Relaxed structures from a DFT study of an In vacancy near the interface of Al2O3 on In-terminated InP(001)

They can include metastable forms and reference structures, such as a clean host or a free molecule. Learned potentials proposed many of the starting structures, and made any amorphous part.

A periodic cell (Al116H4In111O196P96, charge -2, net moment 1 μB), relaxed in HSE06:
523
Lattice="11.8136 11.8136 0 -11.8136 11.8136 0 0.3338 0.4991 31.6408" pbc="T T T"
In -5.387 5.711 0.013
In -5.382 17.523 0.018
In -2.836 3.063 0.148
O -3.946 10.819 0.105
O 7.863 10.816 0.099
In -11.306 11.943 0.078
In 0.511 11.944 0.08
In 2.747 3.32 0.24
In -0.321 6.306 0.172
In -2.834 14.875 0.152
In 2.746 15.132 0.232
In -0.323 18.125 0.167
In -5.743 11.841 0.439
In 6.069 11.841 0.433
In -2.9 9.218 0.897
In 8.914 9.22 0.894
In -8.881 9.092 0.985
In 2.935 9.091 0.984
P 4.518 4.745 1.569
P 4.517 16.556 1.564
P -1.526 4.646 1.697
P -4.395 13.583 1.705
P 7.417 13.583 1.7
P -1.525 16.464 1.693
P 1.541 1.71 1.822
P 1.363 7.417 1.843
P -4.497 7.475 1.774
P 7.318 7.477 1.773
P 1.545 13.524 1.821
P 1.36 19.232 1.842
P -1.18 10.762 1.86
P 10.63 10.765 1.856
P -7.267 10.629 2.043
P 4.548 10.629 2.042
In 0.007 3.194 3.192
In 3.061 6.073 3.227
In -2.845 12.112 3.21
In 8.968 12.115 3.209
In 0.008 15.011 3.183
In -5.912 15.077 3.154
In 5.902 15.078 3.15
In 3.061 17.887 3.22
In -2.963 6.086 3.261
In 0.044 9.107 3.32
In -2.962 17.903 3.258
In 0.043 20.924 3.317
In -5.837 8.983 3.369
In 5.979 8.985 3.368
In -8.841 12.14 3.388
In 2.975 12.139 3.386
P -1.445 1.77 4.748
P -4.43 4.633 4.739
P 1.544 4.619 4.687
P -1.45 7.577 4.716
P -4.313 10.563 4.683
P 7.5 10.566 4.682
P -7.278 13.587 4.743
P -1.441 13.586 4.742
P 4.538 13.586 4.742
P 1.543 16.434 4.68
P -4.427 16.451 4.736
P -1.453 19.395 4.711
P -7.391 7.579 4.78
P 4.425 7.583 4.781
P -10.266 10.558 4.79
P 1.553 10.557 4.79
In 0.032 0.25 6.205
In -2.929 3.196 6.237
In 3.002 3.184 6.226
In -5.869 6.119 6.232
In 0.074 6.12 6.176
In 5.949 6.123 6.231
In -2.889 9.081 6.206
In 8.927 9.087 6.205
In -5.816 12.034 6.174
In 6.001 12.036 6.177
In 0.032 12.065 6.195
In -2.925 15.015 6.228
In 3.002 14.999 6.215
In 0.074 17.939 6.164
In -8.814 9.093 6.271
In 3.005 9.094 6.275
P 1.527 1.702 7.684
P -1.416 4.667 7.671
P 4.477 4.654 7.694
P -4.381 7.615 7.675
P 1.52 7.595 7.692
P 7.432 7.624 7.673
P -7.306 10.581 7.673
P -1.424 10.569 7.669
P 4.514 10.583 7.681
P 10.388 10.564 7.675
P -4.372 13.508 7.684
P 1.53 13.517 7.678
P 7.439 13.502 7.699
P -1.415 16.491 7.662
P 4.464 16.466 7.697
P 1.506 19.414 7.689
In 0.049 15.004 9.148
In -2.883 17.972 9.148
In 0.046 3.184 9.172
In -2.887 6.144 9.154
In 3.007 6.121 9.173
In -5.856 9.09 9.161
In 0.041 9.089 9.152
In 5.965 9.093 9.176
In -8.805 12.036 9.167
In -2.896 12.035 9.164
In 3.012 12.042 9.162
In 8.93 12.032 9.181
In -5.853 14.99 9.164
In 5.951 14.988 9.163
In 2.992 17.946 9.164
In 0.039 20.907 9.172
P -1.393 1.673 10.641
P 1.543 4.649 10.629
P -4.375 4.664 10.611
P -1.411 7.608 10.636
P 4.499 7.59 10.631
P -4.374 10.556 10.624
P 1.517 10.566 10.619
P 7.443 10.558 10.645
P -7.327 13.523 10.617
P -1.412 13.519 10.621
P 4.476 13.522 10.639
P -4.357 16.488 10.603
P 1.503 16.491 10.634
P 4.487 19.403 10.621
P 1.499 22.392 10.626
P -1.428 19.429 10.655
In 2.945 3.095 12.138
In 0.11 6.142 12.119
In 5.994 6.124 12.13
In 2.962 9.034 12.072
In -2.914 9.067 12.103
In 8.917 9.095 12.149
In 0.049 12.042 12.125
In -5.842 12.059 12.091
In 5.991 12.068 12.117
In -2.885 15.015 12.085
In 2.986 15.014 12.093
In 8.916 14.965 12.071
In 5.981 17.951 12.124
In 2.968 20.878 12.05
In 0.133 0.289 12.224
In 0.045 17.958 12.154
P 4.502 4.618 13.526
P -1.532 4.763 13.489
P 4.457 10.532 13.461
P -7.371 10.55 13.464
P -4.353 13.562 13.547
P -4.339 7.58 13.61
P 1.543 7.609 13.635
P 7.478 7.582 13.638
P -1.468 10.569 13.559
P 10.349 10.586 13.61
P 7.468 13.544 13.582
P 1.501 13.575 13.581
P -1.419 16.449 13.619
P 4.48 16.46 13.569
P 1.512 19.456 13.615
P 1.373 1.922 13.691
In -8.883 12.112 14.812
In -5.846 9.17 14.944
In 3.03 12.037 14.915
In 5.953 9.153 14.978
In -2.905 12.087 15.047
In 3.003 17.934 15.031
In 3.014 6.005 15.059
In -0.112 9.002 15.06
In -5.893 14.959 15.053
In 5.968 15 15.06
In -0.038 20.896 15.104
In -2.839 6.137 15.21
In 8.976 12.146 15.159
In 0.018 14.988 15.163
In -2.865 17.887 15.157
P 1.378 10.712 16.336
P 1.527 4.445 16.358
P 4.542 7.59 16.448
P 7.244 10.764 16.446
P -7.153 13.192 16.399
P 4.638 13.285 16.434
P 4.593 19.403 16.429
P 1.385 22.599 16.377
P -1.356 1.838 16.506
P -4.541 10.752 16.45
P -1.402 13.426 16.641
P -4.395 16.373 16.614
P 7.449 16.39 16.62
P 1.555 16.504 16.574
P -1.289 7.479 16.712
P -1.326 19.277 16.706
In 2.931 20.95 17.393
In -2.999 9.089 17.493
In 2.875 9.108 17.505
In 8.784 9.114 17.508
In -8.78 14.632 17.567
In 3.027 14.73 17.638
In -5.491 6.413 17.931
In 6.297 6.433 17.905
In 0.148 0.579 18.093
In 8.865 14.696 18.115
In -2.988 14.762 18.127
In 0.354 12.187 18.176
O 1.482 19.756 18.346
In 1.499 5.774 18.391
O 1.481 7.807 18.395
In -5.775 12.131 18.424
In 0.45 17.983 18.427
In 6.007 12.119 18.453
O -4.535 8.091 18.573
O 7.282 8.079 18.578
O 1.497 2.019 18.806
O 1.483 13.826 18.768
O -4.067 13.201 19.14
O -7.458 15.11 19.15
O 7.707 13.155 19.152
O 4.394 15.102 19.156
O -9.116 10.105 19.291
O 2.558 10.066 19.343
O -3.215 10.199 19.349
O 8.595 10.193 19.349
H -2.244 15.816 19.279
H -2.413 3.943 19.368
O 3.284 5.946 19.717
O 3.332 17.774 19.668
Al 1.31 20.816 19.722
O -6.191 10.23 19.801
O 5.569 10.191 19.794
O 4.275 12.445 19.77
O -7.493 12.47 19.753
Al 1.152 8.7 19.858
Al -4.697 9.269 19.887
Al 7.094 9.266 19.889
O 0.65 16.396 19.883
O 6.022 17.626 19.945
O -5.835 17.653 19.93
O 0.733 4.601 19.976
Al 4.562 4.777 19.998
O -0.496 9.314 20.01
Al 4.555 16.613 19.988
O -0.393 21.15 20.002
O -0.324 11.77 20.082
O 11.483 11.784 20.051
Al 1.082 14.723 20.219
Al 1.113 2.897 20.267
Al -1.761 10.641 20.31
Al 10.072 10.632 20.296
Al -7.848 10.821 20.304
Al 3.89 10.781 20.298
O -0.137 18.739 20.611
Al -7.469 14.014 20.733
Al 4.335 14.02 20.733
O 0.131 7.125 20.837
Al -3.886 13.219 20.948
Al 7.916 13.22 20.943
O -0.427 2.458 21.022
O -0.429 14.264 21.017
O 2.362 8.34 21.142
O -5.597 13.983 21.124
O 6.207 13.986 21.129
Al 3.035 18.599 21.133
O 2.222 20.121 21.091
Al 3.069 6.789 21.234
O 2.547 14.732 21.219
O 2.58 2.898 21.265
O -2.318 12.269 21.333
O 9.482 12.252 21.324
Al 0.428 5.549 21.413
O -4.691 8.218 21.374
O 7.13 8.209 21.365
Al 0.392 17.292 21.369
Al -5.661 6.697 21.51
Al 6.18 6.689 21.515
Al -0.871 20.141 21.486
Al -0.89 8.399 21.583
O -7.09 15.821 21.589
O 4.705 15.82 21.581
O -2.268 21.346 21.597
O -2.301 9.614 21.673
Al 11.336 12.574 21.734
O -3.318 14.861 21.697
O 8.491 14.858 21.714
Al -0.471 12.581 21.767
O -8.675 10.637 21.972
O 3.161 10.667 22.009
Al -1.592 3.259 22.125
O -4.542 11.949 22.139
O 7.262 11.959 22.149
Al -1.591 15.051 22.133
Al -5.142 15.464 22.122
Al 6.662 15.476 22.115
O 2.054 17.443 22.123
O 4.493 18.708 22.127
O 2.106 5.621 22.193
O 4.539 6.864 22.162
O -7.568 12.959 22.342
O -0.945 4.916 22.359
O 4.233 13.016 22.355
O -0.938 16.689 22.386
O -10.625 12.706 22.54
O -4.912 17.233 22.533
O 6.875 17.247 22.54
Al 3.039 4.041 22.616
O -2.005 7.413 22.644
Al 2.161 9.276 22.642
O 1.196 12.708 22.556
Al 3.022 15.875 22.574
O -1.987 19.19 22.627
Al 2.12 21.056 22.609
Al -3.414 8.584 22.691
Al 8.439 8.56 22.661
O 0.339 9.135 22.692
O 0.304 20.853 22.681
Al -5.896 12.869 22.806
Al 5.911 12.893 22.801
Al -2.888 11.492 22.994
Al 8.914 11.519 22.994
Al -9.004 12.124 22.982
Al 2.824 12.155 22.992
O -0.999 11.486 23.229
O 10.812 11.467 23.188
O -0.895 2.355 23.483
O -0.887 14.143 23.479
Al -1.619 6.025 23.633
O -5.357 14.473 23.571
O 6.455 14.49 23.572
Al -1.611 17.821 23.633
O 1.571 3.704 23.781
O 2.866 8.093 23.8
O 8.503 9.975 23.841
O 1.569 15.528 23.763
O 2.846 19.904 23.774
Al 0.953 2.031 23.937
O 4.117 4.72 23.894
O -3.337 9.985 23.886
Al 0.967 13.852 23.949
O 4.096 16.554 23.865
Al 3.779 6.536 23.997
O -4.26 7.706 24.036
O 7.567 7.701 24.014
Al -0.043 10.27 24.008
Al 3.776 18.366 23.954
Al -0.084 22.032 23.96
Al -4.638 6.012 24.234
O -3.035 12.907 24.155
O 8.78 12.912 24.162
Al -4.625 17.821 24.234
O 1.744 22.132 24.225
O 1.78 10.334 24.278
O -2.933 5.202 24.446
O -9.07 13.02 24.538
O 2.74 13.042 24.548
O -2.926 17.006 24.451
O -0.147 6.352 24.591
O -5.714 12.239 24.59
O 6.096 12.251 24.587
O -0.148 18.16 24.594
Al -4.531 13.536 24.79
Al 7.278 13.548 24.786
Al 1.131 5.091 24.865
O 5.275 6.835 24.876
Al 1.135 16.907 24.857
O 5.26 18.65 24.862
Al -1.583 13.452 25.102
Al 10.227 13.472 25.108
Al 2.354 20.772 25.233
Al -3.686 8.958 25.303
Al 2.374 8.959 25.262
Al 8.137 8.96 25.275
O 0.197 1.423 25.412
O 2.566 5.938 25.39
O -0.843 9.575 25.419
O 0.202 13.231 25.416
Al -6.811 16.35 25.401
Al 4.982 16.376 25.381
O -5.076 16.572 25.412
O 6.725 16.581 25.413
O 2.566 17.758 25.382
O -0.858 21.383 25.404
O -5.497 9.57 25.609
O 6.324 9.573 25.592
O -2.404 7.601 25.763
O -2.411 19.409 25.757
Al -3.361 4.14 25.903
Al -0.489 7.769 25.872
Al -3.351 15.942 25.905
Al -0.497 19.576 25.863
O -1.665 3.332 26.004
O -1.661 15.132 25.998
Al -6.448 8.161 26.051
Al 5.38 8.164 26.055
Al -5.77 11.25 26.065
Al 6.045 11.255 26.057
Al -8.167 13.201 26.053
Al 3.65 13.215 26.057
O -7.244 14.767 26.144
O 4.56 14.788 26.131
O -4.039 14.307 26.236
O 7.773 14.315 26.233
O 1.212 8.305 26.387
O 3.701 8.74 26.378
O 0.994 16.098 26.448
O 1.201 20.125 26.372
O 3.685 20.561 26.351
O 0.991 4.288 26.457
O -2.124 12.284 26.505
O 9.69 12.292 26.505
O 4.537 11.83 26.748
O -7.278 11.823 26.753
O -3.256 9.728 26.904
O 8.557 9.731 26.884
Al -1.579 10.524 26.887
Al 10.234 10.527 26.873
Al 0.713 0.979 26.991
O 4.464 5.317 27.015
Al 0.718 12.793 26.998
O 4.46 17.143 27.009
Al 2.58 5.083 27.138
Al 2.578 16.904 27.13
O -0.752 6.542 27.203
Al -2.516 6.652 27.239
Al -0.437 15.405 27.244
O -0.756 18.354 27.199
Al -2.52 18.462 27.235
O 0.214 22.994 27.238
Al -0.441 3.595 27.251
O -5.289 7.461 27.253
O 6.527 7.459 27.258
O 0.217 11.181 27.251
O -9.459 13.247 27.304
O 2.357 13.253 27.308
O -3.215 5.065 27.442
O -4.914 12.091 27.421
O 6.901 12.093 27.415
O -3.21 16.871 27.444
Al -3.426 13.112 27.595
Al 8.386 13.118 27.593
Al 2.563 19.902 27.734
Al 2.571 8.08 27.754
Al -7.043 15.456 27.899
Al 4.771 15.466 27.885
O -0.3 1.999 28.05
O 1.901 6.421 28.113
O -0.299 13.812 28.053
O 1.897 18.243 28.102
Al 7.642 8.869 28.244
Al 5.522 6.326 28.271
Al -4.174 8.865 28.258
Al 5.517 18.144 28.263
O 3.03 3.789 28.363
O -1.019 9.431 28.424
O 3.032 15.613 28.36
O -1.024 21.246 28.413
Al -6.457 12.18 28.539
Al 5.357 12.187 28.531
O 4.124 19.369 28.53
Al 0.247 6.135 28.559
O 4.126 7.54 28.553
O 6.081 9.682 28.642
O -6.964 13.894 28.645
O 4.851 13.901 28.628
O -5.693 16.442 28.648
O 6.117 16.448 28.642
Al 0.245 17.952 28.553
O -2.993 7.48 28.665
O -5.731 9.684 28.653
O -2.994 19.296 28.657
O -0.165 4.434 28.828
Al 0.389 10.372 28.777
O -3.294 14.503 28.754
O 8.516 14.51 28.75
O -0.162 16.249 28.821
O 1.973 21.344 28.844
Al 0.384 22.186 28.766
O 1.98 9.529 28.854
Al -8.784 13.734 28.934
Al 3.035 13.745 28.934
Al -3.966 16.077 28.913
Al 7.843 16.083 28.91
O -2.626 12.146 29.055
O 9.185 12.154 29.055
O -8.153 11.945 29.332
O 3.666 11.953 29.332
Al -1.166 13.039 29.424
Al 10.649 13.038 29.421
Al -6.666 8.552 29.566
Al 5.157 8.55 29.57
Al -1.816 8.405 29.675
O 8.47 9.557 29.744
Al -1.819 20.222 29.667
O -0.35 7.112 29.815
O -3.343 9.553 29.758
O -0.352 18.928 29.81
O -5.742 7.082 29.942
O 6.085 7.082 29.946
O -0.037 11.713 29.91
O -0.037 23.525 29.903
Al -8.815 10.503 29.96
Al 3.01 10.509 29.962
Al -3.8 11.213 29.987
Al 8.012 11.215 29.98
O -5.394 12.04 30.029
O 6.418 12.044 30.023
O 1.712 2.147 30.143
O 1.715 13.966 30.142
Al 0.552 3.493 30.18
Al 0.551 15.309 30.176
O -3.727 4.834 30.625
O -3.724 16.644 30.628
O -0.929 2.495 30.723
O -7.673 9.368 30.705
O 4.153 9.375 30.707
O -0.929 14.311 30.723
H 4.253 14.852 30.849
H -7.56 14.859 30.855
O 1.268 4.731 31.207
O 1.268 16.547 31.203
O -1.454 8.441 31.428
O -9.711 10.839 31.426
O 2.11 10.843 31.426
O -1.457 20.258 31.42
